[a test of r2SCAN+U's magnetic order (no splitting calculated)] Li2MnCl4 in Imma: mean altermagnetic splitting in HSE06 = 0.000 eV